Si0.5Ge0.5(100)-(2×1), with one H on each dimer atom, etch step (*Ge)2Si(OH)2 + H2O(g) + H2O(g) → (*Ge)Si(OH)3 + *GeH + H2O(g) (H2O breaking the Si-Ge back bond, with a second H2O as the proton's relay; once the site has reacted with 1 H2O), at the Si that starts bonded to O at 1.64, O at 1.65, Ge at 2.38 and Ge at 2.39 Å, whose 2.38 Å bond breaks, 1.22 nm² cell by rev-vdW-DF2//r²SCAN+rVV10 (remark: r2SCAN+rVV10 missed its lab check on barriers; a higher saddle may lie on the way; one random arrangement of the alloy; the saddle covers only part of the step) => E_act (adsorbed reactants → TS) 1.26 eV, relative TS energy (separated reactants = 0) 0.22 eV, reverse barrier height measured from the adsorbed product state 1.11 eV
unsupported 8-cation-layer (011) slab cleaved from ferroelectric o-Hf0.5Zr0.5O2 (Pca21), polar axis c, Hf and Zr in alternate planes, at +3% biaxial strain, bare, faces named by its polarization as cut by r²SCAN+rVV10 (remark: not checked against measurements; the film left that phase as it relaxed, and what it became depends on the search) => surface excess energy per unit area, averaged over both sides and referenced to the equally strained crystal 1.678 J m⁻², energy difference ΔE relative to the undeformed monoclinic (P21/c) bulk crystal 624.3 meV per cation, electron potential energy in vacuum outside the positive polar surface minus that outside the negative one -0.01 eV
BO* → B* + O* on Si-terminated TaSi2(10-12) by rev-vdW-DF2 => r(B···O) of the scissile bond in the transition structure 2.12 Å, ν‡ (magnitude of the imaginary frequency, fixed slab) 203 1/cm, net atomic Bader charges summed over the adsorbate in the transition state -2.78 e, ZPE(TS) − ZPE(reactant state) -0.03 eV
the gas-phase dissociation TiCl4(NMe3) → TiCl4 + NMe3 by B2GP-PLYP-D3(BJ)//ωB97X-D3(BJ) (remark: not checked against measurements) => ΔE_diss(0 K) 0.80 eV
a-InGaZnO (In:Ga:Zn = 3:2:1), Zn atom (bonded to 4 O; 3.68 Å from the defect) at interstitial H (charge +1; as a hydroxyl; nearest metals Ga at 2.4 Å, Zn at 2.5 Å, Ga at 3.1 Å, In at 3.2 Å and Zn at 3.7 Å) by r2SCAN (remark: such values missed their lab check; a learned potential made the glass) => ⁶⁷Zn NMR quadrupolar coupling parameter C_Q 20.7 MHz, η_Q 0.56
amorphous HfO2 with 6.7 OH/nm², reaction [CH3O3S]* + HfCl4 → Cl* + [CH3O3S]HfCl3* at a full inhibitor layer of methanesulfonic acid (bound by MeSO3H + OH* → CH3SO3* + H2O; 4.2 per nm²), less one molecule per cell,, 1.19 nm² cell by r²SCAN+rVV10 (remark: not checked against measurements; one patch of a glass that a learned potential made; other bonds change too; the reference layer relaxed to a lower form) => E_TS − E(separated reactants) -0.42 eV, surface reaction barrier starting from the adsorbed state 0.83 eV, energy change of reaction from isolated reactants to adsorbed products -0.86 eV
clean (0001) surface of ruthenium, bis(ethylcyclopentadienyl)ruthenium adsorbed on a full inhibitor layer of butanal (bound by butanal → C4H7O* + ½ H2; 3.8 per nm²), 1.57 nm² cell by transition-state theory on rev-vdW-DF2//r²SCAN+rVV10 (remark: not checked against measurements; with estimated vibrations) => Arrhenius E_a for molecular desorption at 250 °C 0.59 eV, decadic logarithm of the molecular desorption rate constant in s⁻¹ at 150 °C 11.2, decadic logarithm of the molecular desorption rate constant in s⁻¹ at 250 °C 12.6
a-InGaZnO (In:Ga:Zn = 4:2:3), Ga atom (bonded to 5 O at 1.86 to 2.14 Å), defect-free, quenched sample 2 by LAK on r²SCAN geometries (remark: such values missed their lab check; a learned potential made the glass) => ⁷¹Ga quadrupole coupling constant (C_Q) 29.5 MHz
monoclinic zirconia, substitutional boron impurity at the zirconium site (BZr) by DD-RSH-CAM (remark: this charge state isn't settled) => nearest-neighbor B-O distance (charge state +3) 1.35 Å, distance of the B atom from the lattice site, charge +3 1.43 Å, nearest-neighbor B-O distance (charge state 0) 1.36 Å, distance of the B atom from the lattice site, charge 0 1.33 Å, nearest-neighbor B-O distance (charge state -1) 1.36 Å, distance of the B atom from the lattice site, charge -1 1.32 Å
Cl2* → 2 Cl* on the Si-terminated (111) surface of NiSi2 by harmonic transition-state theory on r²SCAN+rVV10//rev-vdW-DF2 (remark: the same calculation in rev-vdW-DF2 missed its lab check on barriers; no saddle, as the path falls straight to the products; a reactant or product has no intact minimum) => log10 of the site-normalized backward rate constant in s⁻¹ at unit coverages, 300 °C -22.2
gaseous WSF3, name: trifluorosulfidotungsten by PBE0-D3(BJ)//ωB97X-D3(BJ) (remark: not checked against measurements) => vertical ionisation energy (VIE) 8.94 eV, adiabatic ionisation potential (AIP) 8.02 eV, EA_vert 1.51 eV, adiabatic electron affinity EA_ad 2.15 eV, vertical electron detachment energy of the anion 2.97 eV
gas-phase reaction Si(CF3)(OMe)3 → Si(CF3)(OMe)2 + OMe by PBE0-D3(BJ) (remark: not checked against measurements) => DH_298 (bond dissociation enthalpy) 481.7 kJ mol⁻¹, reaction entropy ΔS_r (298 K, 1 bar) 191 J/(mol K)
wurtzite Al0.67Sc0.33N with Be on 6.25% of the cation sites and compensating vacancies on 2.08% of the N sites, stress-free, one quasi-random Al29Sc16Be3N47 cell by PBEsol (remark: the same calculation in r2SCAN+rVV10 missed its lab check) => kt2 (electromechanical coupling) 25.3 %
activated complex in the gas-phase addition reaction between MoO2F2 and SiH4 that gives Mo(SiH3O)(OH)F2, singlet path by ωB97X-D3(BJ) => abs(ν_imag) 1322 1/cm, molybdenum–silicon interatomic distance for the additional bond joining the reactants 3.35 Å, MBO of the extra Mo–Si bond between the two reactants 0.25, molybdenum–hydrogen interatomic distance for the additional bond joining the reactants 2.39 Å, MBO of the extra Mo–H bond between the two reactants 0.14, sum of Hirshfeld charges on the atoms of the first reactant -0.04 e
breaking of the Ge-O bond of GeH3-OH with H3PO4 as the aqueous etchant, 3 further explicit waters, etchant at 1 mol/L, associative path by r²SCAN-D4/SMD//B3LYP-D4 (remark: this method missed its lab check; the change with temperature is unreliable) => log10 of the Eyring rate constant per bond (s⁻¹) at 80 °C and 1 M etchant 4.6, log10 of the Eyring rate constant per bond (s⁻¹) at 160 °C and 1 M etchant 4.5
amorphous Si3N4 with 4.3 NH2 and 4.3 NH per nm², reaction [C4H11O3Si]* + Ru(tmm)(CO)3 → [C4H11O3Si]Ru(tmm)(CO)2* + CO (Ru(tmm)(CO)3 = tricarbonyl(trimethylenemethane)ruthenium) at a full inhibitor layer of butyltrihydroxysilane (bound by Si(nBu)(OH)3 + NH2* → SiC4H11O3* + NH3; 3.4 per nm²), 1.16 nm² cell, gas at 10 Pa by transition-state theory on optB88-vdW//r²SCAN+rVV10 (remark: not checked against measurements; its edge-sharing tetrahedra may be unusually reactive; one patch of a glass that a learned potential made; the slab has a lower form; with estimated vibrations) => E_a(from adsorbed state, 250 °C) in the Arrhenius rate law 1.95 eV, log10(k/s⁻¹) from the adsorbed state at 250 °C -5.3, decadic logarithm of the reverse reaction rate constant, k in s⁻¹, at 250 °C 10.2, Arrhenius activation energy of the gaseous product's desorption step, 250 °C 0.13 eV, log10[k_des(product) (s⁻¹)] at 250 °C 12.3, log10 of the reaction probability per surface collision at 250 °C -17.0
alpha-Al2O3 [R-3c], C on Al's site next to F on O's site, charge +2, atom: C with 3 O at 1.30 to 1.31 Å, part of the defect by r²SCAN ΔSCF (remark: such values missed their lab check; less sure, as charge may have moved towards the hole) => C 1s core-level binding energy shift relative to substitutional C on the Al site in charge state +1 0.37 eV, final-state screening term in ΔE_B(C 1s) relative to C_Al(q = +1) 0.04 eV
pseudomorphic 2 ML W/Mo(110) by r²SCAN+rVV10 (remark: the added element's arrangement is assumed) => E_d − E_F (outermost-layer W atoms) -0.01 eV
monoclinic (P21/c) ZrO2 with Al on 12.5% of the cation sites and compensating vacancies on 3.12% of the O sites, stress-free, one quasi-random Zr28Al4O62 cell by LDA (remark: not checked against measurements) => calculated E_gap (counting any defect levels) 3.64 eV
zinc-blende boron phosphide [F-43m, #216], substitutional tantalum impurity at the boron site (TaB), charge +2, Ta relaxed off the site by r2SCAN => interatomic distance from Ta to each of its 3 nearest P among the neighbours of Ta and of its original site 2.28 Å, longitudinal force constant between Ta and each of the 3 nearest P atoms neighboring it or its starting site 19.3 eV/Å², interatomic distance from Ta to each of its 3 nearest B among the neighbours of Ta and of its original site 2.58 Å, longitudinal force constant between Ta and each of the 3 nearest B atoms neighboring it or its starting site 2.0 eV/Å², tantalum–phosphorus separation for the 4th closest P in the combined coordination environment of Ta and its unrelaxed site 2.66 Å, Ta–P stretching force constant for the 4th nearest P among the neighbors of Ta and of its initial site 3.7 eV/Å²
Mo native oxide, modeled as a-MoO3 with 4.1 OH/nm², reaction O-H* + Ru(tmm)(CO)3 → O-Ru(CO)3(tmm·H)* (Ru(tmm)(CO)3 = tricarbonyl(trimethylenemethane)ruthenium) at a full inhibitor layer of (dimethylamino)trimethylsilane (bound by SiMe3(NMe2) + H* → SiC3H9* + C2H7N; 2.7 per nm²), 1.46 nm² cell, gas at 10 Pa by transition-state theory on rev-vdW-DF2//r²SCAN+rVV10 (remark: not checked against measurements; a higher saddle may lie on the way; a surface atom is drawn up, over an unknown barrier; an unconfirmed saddle; one patch of a glass that a learned potential made; with estimated vibrations) => E_a(from adsorbed state, 250 °C) in the Arrhenius rate law 1.56 eV, log10(k/s⁻¹) from the adsorbed state at 250 °C -1.9, decadic logarithm of the reverse reaction rate constant, k in s⁻¹, at 250 °C 4.1, log10 of the forward rate per site in s⁻¹ at 250 °C, ignoring the reverse reaction -12.2
a shorted capacitor of polar (Pca21) ZrO2 (001) between Ti-ended TiN(111) electrodes, 8 cation planes thick, rock-salt TiN strained to fit the film, abrupt single-domain model, polarization counted from cubic fluorite, planes counted from the interface that the polarization points away from by r²SCAN+rVV10 (remark: not checked against measurements) => average Bader charge of the cations in cation plane 7 2.64 e, average Bader charge of the cations in cation plane 8 1.90 e
vacant O site near the boundary between non-crystalline ZrO2 and non-crystalline Al2O3, 1.7 Å into the amorphous ZrO2 from interface 2, at a site bonded to 1 Al + 2 Zr, Fermi level at the VBM of amorphous ZrO2, against O2 molecules by HSE06 (remark: one site in one model; a nearby site is lower; a lower state of another sort isn't counted; includes a wider rearrangement of the stack; not converged with the cell's size; a lower structure may be missing; not checked against measurements) => formation energy (q = +2) -2.30 eV
single Al atom on S-deficient freestanding monolayer 1T-SnS2, with a closest pair of S atoms removed from the top and bottom surfaces by rev-vdW-DF2 on r²SCAN+rVV10 geometries (remark: not checked against measurements) => E_b for penetration through the sheet, from the most stable site 1.82 eV
bixbyite indium oxide [Ia-3, #206], indium vacancy (VIn), on the In site with 6 O neighbours at a mean 2.19 Å, net spin 1 μB at charge 0 and 0 μB at charge -1 by HISS (remark: one charge is never the lowest (negative U); such values missed their lab check) => relaxation energy in charge state 0, from the equilibrium geometry of charge state -1 1.60 eV, S (q = 0, from the q = -1 geometry) 45, 1D effective phonon energy ħΩ, charge 0, 0/-1 CCD 33 meV, relaxation energy in charge state -1, from the equilibrium geometry of charge state 0 1.62 eV, S (q = -1, from the q = 0 geometry) 47, 1D effective phonon energy ħΩ, charge -1, 0/-1 CCD 32 meV
YAu2Si2 [I4/mmm, #139], (101) top surface, current in that plane and perpendicular to [010], single crystal with fully diffuse surfaces by r²SCAN + a Boltzmann size-effect model (remark: not checked against measurements; its bulk resistivity comes from a calculation that missed its lab check) => 295 K resistivity of a square nanowire, 5 nm × 5 nm cross-section 46.5 μΩ-cm, 295 K resistivity of a square nanowire, 10 nm × 10 nm cross-section 32.1 μΩ-cm, 295 K resistivity of a square nanowire, 20 nm × 20 nm cross-section 24.8 μΩ-cm
the gas-phase reaction Ir(iPr-amd)3 + H2O → Ir(OH)(iPr-amd)2 + HiPr-amd, iPr-amd: N,N'-diisopropylacetamidinato by ωB97M-V//PBE0-D3(BJ) (remark: not checked against measurements; the saddle lies below the separated products; the barrier from the reactants' complex may be much higher) => apparent enthalpy barrier of the single step at 298 K, relative to infinitely separated reactants 85.0 kJ mol⁻¹, one-step free-energy barrier at T = 298 K and p = 1 bar, measured from the isolated reactants 131 kJ mol⁻¹, one-step free-energy barrier at T = 500 K and p = 1 bar, measured from the isolated reactants 163 kJ mol⁻¹, one-step free-energy barrier at T = 700 K and p = 1 bar, measured from the isolated reactants 195 kJ mol⁻¹
Si (001) (2×1 phase, H-capped elsewhere), band of the antisymmetric deformation of SnH3 bonded to Ge (2 modes per cell) at the reacting site after the step SnH4(g) → SnH3* + H* (at the two atoms of one dimer (bare Ge and bare Ge)), 2.4 nm² cell by rev-vdW-DF2 (remark: not checked against measurements; the product may have lower forms) => surface-normal component of the infrared intensity per cell 6.5 km/mol
RhAl [Pm-3m], N trapped at a vacancy of Al by r²SCAN+rVV10 on rescaled r²SCAN geometries (remark: not checked against measurements) => log₁₀(N_vac/N_host) for a trapped N fraction of 0.5 at T = 100 °C -3.8, log₁₀(N_vac/N_host) for a trapped N fraction of 0.5 at T = 400 °C -2.5, log₁₀(N_vac/N_host) for a trapped N fraction of 0.5 at T = 800 °C -1.8
low-k organosilicate glass (SiCOH) with a 1:3 CH3:Si ratio (Si30C10O55H30 supercell), one HF molecule, at one cell's bottleneck, centred 2.55 Å from the nearest atom of the undisturbed glass, closest contact H to O 2.01 Å by transition-state theory on r²SCAN+rVV10 (remark: not checked against measurements; the glass is a bond-switching model; may hold only below about 10^3 Pa; a lower path may be missing; uncertain by an order of magnitude or more; a real film may be far more permeable) => log₁₀ gas permeability in mol·m/(m²·s·Pa), that cell, dilute limit, 25 °C -10.5
an adlayer of SiH on Si-terminated HfSi(210) (axes b < c < a), 1.07 nm² cell by optB88-vdW//rev-vdW-DF2 (remark: not checked against measurements; lies above a mixture of thinner and denser layers in rev-vdW-DF2) => average formation energy per adsorbate with respect to SiH4 and H2 gases, 5.6 adsorbates/nm² -0.32 eV
Li2BaMg2Si2 [R-3m, #166], r2SCAN structure by r²SCAN+SOC + Boltzmann transport with a constant mean free path (remark: the same calculation in r2SCAN missed its lab check; its Fermi surface is small, so slight doping could change this greatly; it has a gap, or nearly one, in some functional, so may be no metal) => ordinary R_H at 295 K (H ∥ a, low-field limit, negative if electron-like) -147 ×10⁻¹⁰ m³/C, normal Hall coefficient at 295 K in a weak magnetic field parallel to c (negative for n-type conduction) 85.0 ×10⁻¹⁰ m³/C, ordinary Hall coefficient R_0 in the weak-field limit at 295 K, averaged over directions (negative for electron-like carriers) -69.4 ×10⁻¹⁰ m³/C